According to ωB97M-V/C-PCM//B3LYP-D4, the wet-etch step in which HF in water breaks the Si-O bond of the SiO$_2$ cluster model SiF$_3$-OSi(OH)$_3$ (6 extra explicit H2O, [etchant] = 1 M, associative pathway) (remark: this method missed its lab check; the change with temperature is unreliable) has a log10 of the Eyring rate constant per bond (s⁻¹) at 80 °C and 1 M etchant of 5.6.

At the PBEsol at r2SCAN's lattice level, the complex formed by boron on the aluminum site and calcium on the aluminum site ($\mathrm{B_{Al}}$–$\mathrm{Ca_{Al}}$) in aluminum nitride (AlN) (Cs geometry, charge q = -1) shows a smallest bond length r(B–N) at the defect centre of 1.459 Å.

According to r²SCAN, vacancy-assisted gallium migration in iridium oxide (IrO$_2$) in P4$_2$/mnm (occupying the Ir lattice site, associated with a missing Ir atom) (remark: this method missed its lab check) has an extrinsic diffusion activation energy (fixed vacancy concentration) of 4.82 eV.

At the r2SCAN+rVV10 level, polar o-HfO$_2$ co-doped with cation-site Al (6.25%) and anion-site H (3.12%) (0 GPa, Hf$_{30}$Al$_2$O$_{62}$H$_2$ quasirandom supercell, single configuration, single domain, 1-axis on the long axis, 3-axis on the polarization vector as defined from cubic fluorite) shows a clamped-ion piezoelectric coefficient e33 of 0.57 C m⁻², an internal-strain term of e33 of -2.26 C m⁻² and a clamped-ion elastic stiffness constant c33 of 446 GPa.

At the rev-vdW-DF2 level, the band of the antisymmetric C-H stretch of CH3 bonded to Ir (2 modes per cell) at the reacting site after the step GaMe3 → GaMe2* + Me* on bare Ir(111) (1.0 nm² cell) (remark: the product may have lower forms) shows a ⟨d⟩ of the stretching bonds of 1.101 Å.

At the HSE06-D3(BJ)//r2SCAN+rVV10 level, the ligand transfer F* + SiCl4 → Cl* + SiFCl3, which hands Cl to a top Al atom (originally bonded to 5 F; already with 1 Cl in place of as many F) on α-AlF$_3$(01-12), 5c site (surface area of 1.92 nm² per cell) (remark: not checked against measurements) shows a relative energy of the most stable bound configuration found, referenced to the separated reactants of -1.22 eV.

According to r2SCAN-D4//ωB97X-D3(BJ), the gas-phase dissociative electron attachment e⁻ + InMe2(iPr-amd) → InMe2 + iPr-amd⁻ (iPr-amd: N,N'-diisopropylacetamidinato) (remark: not checked against measurements) has a thermodynamic threshold energy at 0 K of 1.72 eV.

According to PBE0-D3(BJ)//ωB97X-D3(BJ), the product complex of the gas-phase ligand exchange Ir(acac)(cod) + BCl3 → Ir(cod)Cl + BCl2OC(CH3)(CHC(CH3)(O)) (singlet; acac: acetylacetonate, cod: 1,5-cyclooctadiene) (remark: not checked against measurements) has an enthalpy minus the summed enthalpies of the isolated reactants, all at 298 K of -141.8 kJ mol⁻¹.

According to rev-vdW-DF2, one Pt atom filling a single Zr vacancy 1.1 Å beneath the Si-terminated (021) facet of ZrSi$_2$ (setting with b > a > c) has a h_Pt above the clean-surface top atomic plane of -1.54 Å, an off-centre displacement of the platinum atom of 0.57 Å, a shortest d(Pt–Si) of 2.43 Å, a net charge on platinum (Bader partitioning) of -1.18 e and a maximum atomic displacement d$_{max}$ in the host of 0.62 Å.

According to HSE06 on r2SCAN geometries, an O atom (bonded to 3 In at 2.06 to 2.11 Å) in amorphous In-Ga-Zn oxide (In:Ga:Zn = 10:1:1) (defect-free, quenched sample 7) (remark: such values missed their lab check; a learned potential made the glass) has an electric quadrupole coupling constant C_Q of the O-17 nucleus of 3.59 MHz.

At the RPBE on r2SCAN geometries level, calcium on the titanium site ($\mathrm{Ca_{Ti}}$) in titanium monosilicide (TiSi) in Pnma (chemical potentials bounded by the elemental phases or spontaneous vacancy formation, competing compounds not considered) (remark: not checked against measurements) shows a dissolution energy of Ca from bulk Ca (Ti-rich) of 2.36 eV and a dissolution energy of Ca from bulk Ca (Si-rich) of 0.88 eV.

At the r2SCAN molecular dynamics level, the recoil ejection of Hf from the surface of (-111) facet of monoclinic HfO$_2$, bare before replacement of O by 2 Cl at 3.1 nm⁻² (kick along the outward normal to the Hf atom, which has 5 Hf-O and 1 Hf-Cl bonds to the surface and lies 2.63 Å below the highest atom, 1.31 nm² cell at 0 K, one trajectory after a recoil of 22.56 eV, the departing fragment being the kicked atoms with any ligands that hung on them, less any that have broken away) (remark: may be off, as the trajectory didn't conserve energy well) shows a largest surface-ward force on the departing fragment of 7.01 eV/Å and a rise of the departing fragment at the greatest force of 2.52 Å.

At the B3LYP-D4/C-PCM level, the transition state in the aqueous cleavage of the Si-H bond of SiH2(GeH3)-H (a cluster model of SiGe) by acid hydrolysis with H3O⁺ (3 further explicit waters, etchant at 1 mol/L, direct path with no adduct; at this point: Si-O forms, Si-H breaks and 3 H transfers) shows a distance between the central Si and the leaving H of 1.707 Å, a magnitude of the imaginary wavenumber of 786 1/cm, a Si···O distance for the bond being formed of 2.004 Å and a bond angle between the attacking and departing groups of 176 deg.

At the r2SCAN ΔSCF on r2SCAN+rVV10 geometries level, a C atom (bonded to 3 H and Si; one of 2 alike) of intact adsorbed SiMe2(NMe2)2 on α-cristobalite SiO2(101) with 4.9 F per nm² (coverage 0.61 per nm²) (remark: not checked against measurements) shows a ΔE$_b$(C 1s) vs. C bound to 3 H and one Si in gaseous (CH3)2Si[N(CH3)2]2 of 0.98 eV, a C 1s core-level shift in the initial-state approximation, referenced to C bonded to 3 H and Si in gaseous Me2Si(NMe2)2 of 1.48 eV and a C 1s final-state shift referenced to C bonded to 3 H and Si in the free Me2Si(NMe2)2 molecule of -0.50 eV.

At the r²SCAN level, the complex formed by tellurium on the arsenic site and a missing arsenic atom ($\mathrm{Te_{As}}$–$\mathrm{V_{As}}$) in gallium arsenide (GaAs) (total magnetic moment 0 μB for q = +2 and 1 μB for q = +1) (remark: one charge is never the lowest (negative U); this method missed its lab check) shows an ε(+2/+1) − E$_v$ of 0.39 eV and an E$_c$ − ε(+2/+1) of 0.57 eV.

At the ωB97M-V/SMD//B3LYP-D4 level, the aqueous oxidation of the Ge-Ge bond of GeH(GeH3)(OH)-GeH3 (a cluster model of germanium) by H2SO5 (3 further explicit waters, etchant at 1 mol/L, its parts already together, multistep oxidation) (remark: this method missed its lab check; the change with temperature is unreliable; B3LYP-D4 and ωB97M-V disagree, so the saddle may be misplaced; probably too high, as this functional overestimates saddles with a long O-O bond; ωB97M-V's barriers for Ge and SiGe are far above those from measured etch rates) shows a Gibbs energy of activation at 80 °C taken as the largest increase from the reactants or any preceding minimum of 113.4 kJ mol⁻¹, a log₁₀(k$_{TST}$/s⁻¹) per bond (80 °C, [preassociated etchant] = 1 M) of -3.9, a Gibbs energy of activation at 130 °C taken as the largest increase from the reactants or any preceding minimum of 122.0 kJ mol⁻¹ and a log₁₀(k$_{TST}$/s⁻¹) per bond (130 °C, [preassociated etchant] = 1 M) of -2.9.

At the rev-vdW-DF2 level, interstitial F beneath the mixed Ru/Si-terminated (110) surface of CsCl-type RuSi (areal fluorine concentration 1.4 nm⁻², lowest-energy configuration with the atom 2.15–4.3 Å below the surface) shows a h_F above the clean-surface top atomic plane of -2.47 Å, a shortest d(F–Si) of 1.64 Å and a net charge on fluorine (Bader partitioning) of -0.92 e.

At the ωB97M-V//ωB97X-D3(BJ) level, the gas-phase ion-pair formation e⁻ + RuH(hfac)(CO)2 → Ru(hfac)(CO)2⁺ + H⁻ + e⁻ (hfac: hexafluoroacetylacetonato) (remark: not checked against measurements) shows a thermodynamic threshold energy at 0 K of 10.39 eV.

At the transition-state theory on r2SCAN+rVV10 level, the reaction N-H* + Ni(iPr-amd)2 → N-Ni(iPr-amd)* + HiPr-amd (first ligand exchange; iPr-amd = N,N'-diisopropylacetamidinato) on β-Si$_3$N$_4$(0001), surface coverage 6.0 NH$_2$ nm⁻² and 6.0 NH nm⁻² (A = 1.50 nm² per surface cell) (remark: this method missed its lab check on barriers; a higher saddle may lie on the way; a spin crossing wasn't calculated; the products lie above the transition state) shows a log10 k$_{ads}$→TS (k in s⁻¹) at 100 °C of 6.1, a log10 k$_{ads}$→TS (k in s⁻¹) at 200 °C of 7.6, a log10 k$_{ads}$→TS (k in s⁻¹) at 300 °C of 8.6 and a log10 k$_{ads}$→TS (k in s⁻¹) at 400 °C of 9.3.

At the HSE06 on r2SCAN+rVV10 geometries level, a two-layer ZrSSe on ZrS$_2$ heterostructure in the AbC BaC stacking, with Se-Zr-S sequence from the bottom in the top layer (stacking sequence read from the bottom up, capital letters denote anions, lattice-matched by strain) (remark: not checked against measurements) shows a calculated band gap of 1.32 eV.

According to HSE06 (partly with r2SCAN force constants) + T-matrix, W on B's site in zinc-blende BP in F-43m (charge +1, 2 unpaired electrons) (remark: not checked against measurements; leaves out scattering by the defect's spin or reorientation; from a small supercell, whose images affect the defect strongly) has a lowest phonon resonance frequency (sharp or broad resonance) in the scattering phase shifts of 2.6 THz.

At the rev-vdW-DF2 level, Al(C$_2$H$_5$)(CH$_3$) adsorbed on Al-terminated D023-ZrAl$_3$(110) (remark: some starts fell apart, so it may be short-lived) shows a d$_{min}$(Al–Zr), adsorbate Al to surface Zr of 2.98 Å, a shortest Al_ads–Al_surf distance of 3.02 Å, a d$_{max}$(Al-C) within the adsorbate of 2.01 Å and an adsorbate C–C bond length of 1.54 Å.

According to HSE06 on r2SCAN geometries, a Zn atom (neighbours O at 1.92, 1.95, 1.97 and 2.13 Å; nearest metal Zn at 2.94 Å; 2.45 Å from the defect) at interstitial H (charge +1; as a hydroxyl; nearest metals Zn at 2.4 Å, Zn at 2.4 Å, Zn at 2.5 Å, Zn at 2.8 Å and Zn at 2.8 Å) in amorphous indium zinc oxide with an atomic In:Zn ratio of 1:5 (remark: such values missed their lab check; a learned potential made the glass) has a C_Q (e²qQ/h) of ⁶⁷Zn of -21.8 MHz and a quadrupolar asymmetry parameter η$_Q$ of 0.68.

According to r²SCAN, an In atom (bonded to 5 O; 2.69 Å from the defect) at interstitial H (charge -1; as a hydroxyl; nearest metals In at 2.6 Å, In at 2.7 Å, In at 2.8 Å, Zn at 3.2 Å and In at 3.2 Å) in In-Ga-Zn oxide (amorphous, 4:1:1 metal atomic ratio) (remark: such values missed their lab check, which had only other elements; a learned potential made the glass; it may ionize in a larger cell; metals trap two of the electrons, and in HSE06 such forms are almost never as stable as charge +1) has a ¹¹⁵In quadrupolar coupling constant C_Q of 191 MHz and a quadrupolar asymmetry parameter η$_Q$ of 0.56.